{"compound": "Sr5Cu2O8", "space_group": "P4/mnc", "method": "r²SCANh", "formation energy from the elements [eV/atom]": -2.07}